First-principles data

interstitial H2 molecule in a-InGaO with In:Ga = 1:5, Fermi level at the conduction band minimum, against H2 gas; HISS (remark: a learned potential made the glass; not checked against measurements); site-to-site standard deviation of the formation energy E_f of undissociated H2 beside voids (charge 0) 0.07 eV
interstitial N2 molecule in amorphous In-Ga-Zn oxide (In:Ga:Zn = 1:1:4), Fermi level at the conduction band minimum, against N2 gas; DD-PBE0 (remark: a learned potential made the glass; not checked against measurements; without dispersion); formation energy SD over void-adjacent sites (net charge 0) 0.36 eV
an interstitial O2 molecule in amorphous In-Ga oxide (In:Ga = 2:1), Fermi level at the conduction band minimum, against O2 gas; HSE06 hybrid DFT (remark: a learned potential made the glass; not checked against measurements, and a related check on crystals missed; without dispersion); formation energy SD over void-adjacent sites (net charge 0) 0.62 eV; formation energy SD over void-adjacent sites (net charge -1) 0.46 eV; formation energy SD over void-adjacent sites (net charge -2) 0.63 eV
interstitial H2 molecule in amorphous In-Ga-Zn oxide (In:Ga:Zn = 5:1:3), Fermi level at the conduction band minimum, against H2 gas; HSE06 hybrid DFT (remark: a learned potential made the glass; not checked against measurements); site-to-site standard deviation of the formation energy E_f of undissociated H2 beside voids (charge 0) 0.15 eV
an interstitial H2 molecule in amorphous In-Ga-Zn oxide (In:Ga:Zn = 2:1:2), Fermi level at the conduction band minimum, against H2 gas; HISS (remark: a learned potential made the glass; not checked against measurements); site-to-site standard deviation of the formation energy E_f of undissociated H2 beside voids (charge 0) 0.12 eV
an interstitial N2 molecule in amorphous In-Zn oxide (In:Zn = 5:1), Fermi level at the conduction band minimum, against N2 gas; HSE06 hybrid DFT (remark: a learned potential made the glass; not checked against measurements; without dispersion); formation energy SD over void-adjacent sites (net charge 0) 0.38 eV
an interstitial O2 molecule in amorphous In-Ga oxide (In:Ga = 1:2), Fermi level at the conduction band minimum, against O2 gas; DD-PBE0 (remark: a learned potential made the glass; not checked against measurements, and a related check on crystals missed; without dispersion); formation energy SD over void-adjacent sites (net charge 0) 0.34 eV; formation energy SD over void-adjacent sites (net charge -1) 0.24 eV; formation energy SD over void-adjacent sites (net charge -2) 0.33 eV
interstitial O2 in low-density a-InGaZnO4 (5.53 g/cm³), Fermi level at the conduction band minimum, against O2 gas; HSE06 hybrid DFT (remark: a learned potential made the glass; not checked against measurements, and a related check on crystals missed; without dispersion); formation energy SD over void-adjacent sites (net charge 0) 0.34 eV; formation energy SD over void-adjacent sites (net charge -1) 0.32 eV; formation energy SD over void-adjacent sites (net charge -2) 0.41 eV
interstitial H2 molecule in a-InZnO with In:Zn = 1:1, Fermi level at the conduction band minimum, against H2 gas; HISS (remark: a learned potential made the glass; not checked against measurements); site-to-site standard deviation of the formation energy E_f of undissociated H2 beside voids (charge 0) 0.10 eV
O2 interstitial in amorphous In2O3, Fermi level at the conduction band minimum, against O2 gas; r2SCAN meta-GGA (remark: a learned potential made the glass; not checked against measurements, and a related check on crystals missed; without dispersion); formation energy SD over void-adjacent sites (net charge 0) 0.24 eV; formation energy SD over void-adjacent sites (net charge -1) 0.36 eV; formation energy SD over void-adjacent sites (net charge -2) 0.38 eV
absorbed moisture (a single H2O, molecular or as two -OH groups) in amorphous indium-gallium-zinc oxide with a metal atom ratio of 3:1:2, Fermi level at the conduction band minimum, against water vapour; HSE06 hybrid DFT (remark: a learned potential made the glass; not checked against measurements, and a related check on crystals missed; without dispersion); standard deviation over sites beside voids of the formation energy (charge 0, as two hydroxyls) 0.46 eV; standard deviation over sites beside voids of the formation energy (charge 0, as a whole molecule) 0.23 eV
an interstitial O2 molecule in amorphous In-Ga-Zn oxide (In:Ga:Zn = 10:1:1), Fermi level at the conduction band minimum, against O2 gas; HISS (remark: a learned potential made the glass; not checked against measurements, and a related check on crystals missed; without dispersion); formation energy SD over void-adjacent sites (net charge 0) 0.45 eV; formation energy SD over void-adjacent sites (net charge -1) 0.22 eV; formation energy SD over void-adjacent sites (net charge -2) 0.31 eV
interstitial H2 molecule in amorphous In-Ga-Zn oxide (In:Ga:Zn = 2:1:1), Fermi level at the conduction band minimum, against H2 gas; HSE06 (relaxed in HSE06) (remark: a learned potential made the glass; not checked against measurements); site-to-site standard deviation of the formation energy E_f of undissociated H2 beside voids (charge 0) 0.18 eV
interstitial N2 molecule in amorphous In-Ga-Zn oxide (In:Ga:Zn = 3:2:1), Fermi level at the conduction band minimum, against N2 gas; r2SCAN meta-GGA (remark: a learned potential made the glass; not checked against measurements; without dispersion); formation energy SD over void-adjacent sites (net charge 0) 0.43 eV
one added water molecule (whole or as two hydroxyls) in amorphous In-Ga-Zn oxide (In:Ga:Zn = 3:1:1), Fermi level at the conduction band minimum, against water vapour; r2SCAN meta-GGA (remark: a learned potential made the glass; not checked against measurements, and a related check on crystals missed; without dispersion); standard deviation over sites beside voids of the formation energy (charge 0, as two hydroxyls) 0.25 eV; standard deviation over sites beside voids of the formation energy (charge 0, as a whole molecule) 0.27 eV
an interstitial N2 molecule in amorphous In-Ga-Zn oxide (In:Ga:Zn = 4:1:1), Fermi level at the conduction band minimum, against N2 gas; r2SCAN meta-GGA (remark: a learned potential made the glass; not checked against measurements; without dispersion); formation energy SD over void-adjacent sites (net charge 0) 0.32 eV